Simulation summary

Task: estimate the r2SCAN with spin–orbit coupling + Boltzmann transport with a constant mean free path result for Pd2PbBi [Cmc2_1, orthorhombic] (r2SCAN-optimized geometry with lattice parameters b < a < c) (remark: the same calculation in r2SCAN missed its lab check; a component's sign depends on the scattering that is assumed).
Answer: low-field Hall coefficient R_0 for H ∥ a at T = 295 K -5.02 ×10⁻¹⁰ m³/C, 295 K ordinary Hall coeff. (low field, B along b, − for electrons, + for holes) -0.310 ×10⁻¹⁰ m³/C, initial slope dρ_H/dB of the ordinary Hall resistivity at 295 K for B ∥ c (negative if electron-like) 0.842 ×10⁻¹⁰ m³/C and ordinary R_H at 295 K (low-field limit, directional average, negative if electron-like) -1.50 ×10⁻¹⁰ m³/C

Task: estimate the PBEsol + Boltzmann transport with a constant relaxation time result for alpha-Ca (r2SCAN-optimized geometry) (remark: the same calculation in r2SCAN missed its lab check on Hall coefficients for a constant mean free path).
Answer: weak-field ordinary Hall coefficient at 295 K -2.08 ×10⁻¹⁰ m³/C

Q: What does LAK + Boltzmann transport with a constant mean free path give for Ba2Mg3Si4 [C2/m, monoclinic] (r2SCAN-optimized geometry with lattice parameters b < a < c) (remark: the same calculation in r2SCAN missed its lab check; a component's sign depends on the scattering that is assumed)?
A: The ordinary R_H at 295 K (low-field limit, directional average, negative if electron-like) is 9.48 ×10⁻¹⁰ m³/C.

Q: What does HSE06 + Boltzmann transport with a constant mean free path give for CsCl-type PdCu (r2SCAN-optimized geometry) (remark: the same calculation in r2SCAN missed its lab check; the mean Hall coefficient's sign depends on the scattering that is assumed)?
A: The weak-field ordinary Hall coefficient at 295 K is -0.545 ×10⁻¹⁰ m³/C.

Q: What does r2SCAN with spin–orbit coupling + Boltzmann transport with a constant relaxation time give for YAgSn [P6_3mc, hexagonal] (r2SCAN-optimized geometry) (remark: the same calculation in r2SCAN missed its lab check on Hall coefficients for a constant mean free path; the mean Hall coefficient's sign depends on the scattering that is assumed; so anisotropic that a polycrystal's value can lie far from the mean)?
A: The low-field Hall coefficient R_0 for H ∥ a at T = 295 K is 43.5 ×10⁻¹⁰ m³/C, the initial slope dρ_H/dB of the ordinary Hall resistivity at 295 K for B ∥ c (negative if electron-like) is 70.4 ×10⁻¹⁰ m³/C and the ordinary R_H at 295 K (low-field limit, directional average, negative if electron-like) is 52.5 ×10⁻¹⁰ m³/C.

Task: estimate the PBEsol + Boltzmann transport with a constant mean free path result for β-Ta2H [C222, orthorhombic] (crystal structure from r²SCAN, cell edges a, b, c in order of increasing length) (remark: the same calculation in r2SCAN missed its lab check).
Answer: low-field Hall coefficient R_0 for H ∥ a at T = 295 K 2.54 ×10⁻¹⁰ m³/C, 295 K ordinary Hall coeff. (low field, B along b, − for electrons, + for holes) 1.57 ×10⁻¹⁰ m³/C, initial slope dρ_H/dB of the ordinary Hall resistivity at 295 K for B ∥ c (negative if electron-like) 1.06 ×10⁻¹⁰ m³/C and ordinary R_H at 295 K (low-field limit, directional average, negative if electron-like) 1.72 ×10⁻¹⁰ m³/C

Q: What does r2SCAN + Boltzmann transport with electron-phonon scattering give for L12 TiPt3 [Pm-3m, cubic] (remark: this method missed its lab check on Hall coefficients for a constant mean free path)?
A: The weak-field ordinary Hall coefficient at 295 K is 30.5 ×10⁻¹⁰ m³/C and the 295 K carrier Hall mobility (phonon scattering only) is 220 cm² V⁻¹ s⁻¹.

Q: What does PBEsol + Boltzmann transport with a constant relaxation time give for Ni3AuSi6 [R-3m] (r2SCAN structure) (remark: the same calculation in r2SCAN missed its lab check on Hall coefficients for a constant mean free path; so anisotropic that a polycrystal's value can lie far from the mean)?
A: The low-field Hall coefficient R_0 for H ∥ a at T = 295 K is 4.19 ×10⁻¹⁰ m³/C, the initial slope dρ_H/dB of the ordinary Hall resistivity at 295 K for B ∥ c (negative if electron-like) is 2.77 ×10⁻¹⁰ m³/C and the ordinary R_H at 295 K (low-field limit, directional average, negative if electron-like) is 3.72 ×10⁻¹⁰ m³/C.

Q: What does r2SCAN + Boltzmann transport with electron-phonon scattering give for NiTe [R-3m] (remark: this method missed its lab check on Hall coefficients for a constant mean free path; without dispersion, so weakly bound layers or chains may lie too far apart)?
A: The low-field Hall coefficient R_0 for H ∥ a at T = 295 K is 1.65 ×10⁻¹⁰ m³/C, the initial slope dρ_H/dB of the ordinary Hall resistivity at 295 K for B ∥ c (negative if electron-like) is 3.68 ×10⁻¹⁰ m³/C, the ordinary R_H at 295 K (low-field limit, directional average, negative if electron-like) is 2.33 ×10⁻¹⁰ m³/C and the 295 K Hall mobility calculated from directional means (phonon scattering only) is 9.8 cm² V⁻¹ s⁻¹.

Task: estimate the PBEsol + Boltzmann transport with a constant mean free path result for rock-salt LuBi [Fm-3m] (r2SCAN structure) (remark: the same calculation in r2SCAN missed its lab check; without dispersion, so weakly bound layers or chains may lie too far apart; the mean Hall coefficient's sign depends on the scattering that is assumed).
Answer: weak-field ordinary Hall coefficient at 295 K -6.70 ×10⁻¹⁰ m³/C

Q: What does r2SCAN + Boltzmann transport with a constant relaxation time give for Lu3Ir2Ge3 [Cmcm, orthorhombic] (crystal structure from r²SCAN, cell edges a, b, c in order of increasing length) (remark: this method missed its lab check on Hall coefficients for a constant mean free path; the mean Hall coefficient's sign depends on the scattering that is assumed; so anisotropic that a polycrystal's value can lie far from the mean)?
A: The low-field Hall coefficient R_0 for H ∥ a at T = 295 K is -3.85 ×10⁻¹⁰ m³/C, the 295 K ordinary Hall coeff. (low field, B along b, − for electrons, + for holes) is 3.05 ×10⁻¹⁰ m³/C, the initial slope dρ_H/dB of the ordinary Hall resistivity at 295 K for B ∥ c (negative if electron-like) is 6.21 ×10⁻¹⁰ m³/C and the ordinary R_H at 295 K (low-field limit, directional average, negative if electron-like) is 1.80 ×10⁻¹⁰ m³/C.

Q: What does LAK + Boltzmann transport with a constant mean free path give for A15 Zr3Au [Pm-3n, cubic] (r2SCAN-optimized geometry) (remark: the same calculation in r2SCAN missed its lab check; the mean Hall coefficient's sign depends on the scattering that is assumed)?
A: The weak-field ordinary Hall coefficient at 295 K is -0.305 ×10⁻¹⁰ m³/C.

Task: estimate the r2SCAN with spin–orbit coupling + Boltzmann transport with a constant relaxation time result for C14 SrMg2 [P6_3/mmc, hexagonal] (r2SCAN-optimized geometry) (remark: the same calculation in r2SCAN missed its lab check on Hall coefficients for a constant mean free path).
Answer: low-field Hall coefficient R_0 for H ∥ a at T = 295 K 8.76 ×10⁻¹⁰ m³/C, initial slope dρ_H/dB of the ordinary Hall resistivity at 295 K for B ∥ c (negative if electron-like) 3.66 ×10⁻¹⁰ m³/C and ordinary R_H at 295 K (low-field limit, directional average, negative if electron-like) 7.06 ×10⁻¹⁰ m³/C

Task: estimate the r2SCAN with spin–orbit coupling + Boltzmann transport with a constant relaxation time result for Mg4Rh7As6 [Im-3m, cubic] (r2SCAN-optimized geometry) (remark: the same calculation in r2SCAN missed its lab check on Hall coefficients for a constant mean free path).
Answer: weak-field ordinary Hall coefficient at 295 K 5.62 ×10⁻¹⁰ m³/C

Q: What does r2SCAN + Boltzmann transport with a constant relaxation time give for Zr5ZnSb3 [P6_3/mcm, hexagonal] (r2SCAN-optimized geometry) (remark: this method missed its lab check on Hall coefficients for a constant mean free path)?
A: The low-field Hall coefficient R_0 for H ∥ a at T = 295 K is 7.26 ×10⁻¹⁰ m³/C, the initial slope dρ_H/dB of the ordinary Hall resistivity at 295 K for B ∥ c (negative if electron-like) is -24.5 ×10⁻¹⁰ m³/C and the ordinary R_H at 295 K (low-field limit, directional average, negative if electron-like) is -3.32 ×10⁻¹⁰ m³/C.

Q: What does PBEsol + Boltzmann transport with a constant mean free path give for Mg3In [P63/mmc] (r2SCAN structure) (remark: the same calculation in r2SCAN missed its lab check; the mean Hall coefficient's sign depends on the scattering that is assumed)?
A: The low-field Hall coefficient R_0 for H ∥ a at T = 295 K is -1.19 ×10⁻¹⁰ m³/C, the initial slope dρ_H/dB of the ordinary Hall resistivity at 295 K for B ∥ c (negative if electron-like) is -3.34 ×10⁻¹⁰ m³/C and the ordinary R_H at 295 K (low-field limit, directional average, negative if electron-like) is -1.91 ×10⁻¹⁰ m³/C.

Task: estimate the HSE06 + Boltzmann transport with a constant relaxation time result for ZrCu2P2 [P-3m1, trigonal] (r2SCAN-optimized geometry) (remark: the same calculation in r2SCAN missed its lab check on Hall coefficients for a constant mean free path; the mean Hall coefficient's sign depends on the scattering that is assumed).
Answer: low-field Hall coefficient R_0 for H ∥ a at T = 295 K -4.37 ×10⁻¹⁰ m³/C, initial slope dρ_H/dB of the ordinary Hall resistivity at 295 K for B ∥ c (negative if electron-like) 29.3 ×10⁻¹⁰ m³/C and ordinary R_H at 295 K (low-field limit, directional average, negative if electron-like) 6.87 ×10⁻¹⁰ m³/C

Task: estimate the r2SCAN + Boltzmann transport with electron-phonon scattering result for NbNi3 [Pmmn, orthorhombic] (lattice constants a < c < b) (remark: this method missed its lab check on Hall coefficients for a constant mean free path; so anisotropic that a polycrystal's value can lie far from the mean).
Answer: low-field Hall coefficient R_0 for H ∥ a at T = 295 K 7.50 ×10⁻¹⁰ m³/C, 295 K ordinary Hall coeff. (low field, B along b, − for electrons, + for holes) 5.61 ×10⁻¹⁰ m³/C, initial slope dρ_H/dB of the ordinary Hall resistivity at 295 K for B ∥ c (negative if electron-like) 2.92 ×10⁻¹⁰ m³/C, ordinary R_H at 295 K (low-field limit, directional average, negative if electron-like) 5.35 ×10⁻¹⁰ m³/C and 295 K Hall mobility calculated from directional means (phonon scattering only) 22 cm² V⁻¹ s⁻¹

Task: estimate the LAK + Boltzmann transport with a constant mean free path result for CsRu2As2 [I4/mmm, tetragonal] (r2SCAN-optimized geometry) (remark: the same calculation in r2SCAN missed its lab check; so anisotropic that a polycrystal's value can lie far from the mean).
Answer: low-field Hall coefficient R_0 for H ∥ a at T = 295 K 4.47 ×10⁻¹⁰ m³/C, initial slope dρ_H/dB of the ordinary Hall resistivity at 295 K for B ∥ c (negative if electron-like) 5.66 ×10⁻¹⁰ m³/C and ordinary R_H at 295 K (low-field limit, directional average, negative if electron-like) 4.87 ×10⁻¹⁰ m³/C

Q: What does LAK + Boltzmann transport with a constant relaxation time give for ScRu2 [P63/mmc] (r2SCAN structure) (remark: the same calculation in r2SCAN missed its lab check on Hall coefficients for a constant mean free path; a component's sign depends on the scattering that is assumed; so anisotropic that a polycrystal's value can lie far from the mean)?
A: The low-field Hall coefficient R_0 for H ∥ a at T = 295 K is 2.66 ×10⁻¹⁰ m³/C, the initial slope dρ_H/dB of the ordinary Hall resistivity at 295 K for B ∥ c (negative if electron-like) is 2.75 ×10⁻¹⁰ m³/C and the ordinary R_H at 295 K (low-field limit, directional average, negative if electron-like) is 2.69 ×10⁻¹⁰ m³/C.

Q: What does PBEsol + Boltzmann transport with a constant mean free path give for Ti6O [P-31c, trigonal] (r2SCAN-optimized geometry) (remark: the same calculation in r2SCAN missed its lab check)?
A: The low-field Hall coefficient R_0 for H ∥ a at T = 295 K is 6.88 ×10⁻¹⁰ m³/C, the initial slope dρ_H/dB of the ordinary Hall resistivity at 295 K for B ∥ c (negative if electron-like) is -4.59 ×10⁻¹⁰ m³/C and the ordinary R_H at 295 K (low-field limit, directional average, negative if electron-like) is 3.05 ×10⁻¹⁰ m³/C.

Q: What does PBEsol + Boltzmann transport with a constant mean free path give for Cu3Au-type Pt3Sn (r2SCAN-optimized geometry) (remark: the same calculation in r2SCAN missed its lab check; the lattice has imaginary phonons at 295 K in one or more functionals; the mean Hall coefficient's sign depends on the scattering that is assumed)?
A: The weak-field ordinary Hall coefficient at 295 K is 2.78 ×10⁻¹⁰ m³/C.

Task: estimate the r2SCAN + Boltzmann transport with a constant relaxation time result for η-MgZn2 [P63/mmc] (r2SCAN structure) (remark: this method missed its lab check on Hall coefficients for a constant mean free path; a component's sign depends on the scattering that is assumed).
Answer: low-field Hall coefficient R_0 for H ∥ a at T = 295 K 8.59 ×10⁻¹⁰ m³/C, initial slope dρ_H/dB of the ordinary Hall resistivity at 295 K for B ∥ c (negative if electron-like) 3.34 ×10⁻¹⁰ m³/C and ordinary R_H at 295 K (low-field limit, directional average, negative if electron-like) 6.84 ×10⁻¹⁰ m³/C

Task: estimate the LAK + Boltzmann transport with a constant mean free path result for YGa2 [P6/mmm, hexagonal] (r2SCAN-optimized geometry) (remark: the same calculation in r2SCAN missed its lab check; the lattice has imaginary phonons at 295 K in one or more functionals).
Answer: low-field Hall coefficient R_0 for H ∥ a at T = 295 K 0.644 ×10⁻¹⁰ m³/C, initial slope dρ_H/dB of the ordinary Hall resistivity at 295 K for B ∥ c (negative if electron-like) 1.63 ×10⁻¹⁰ m³/C and ordinary R_H at 295 K (low-field limit, directional average, negative if electron-like) 0.971 ×10⁻¹⁰ m³/C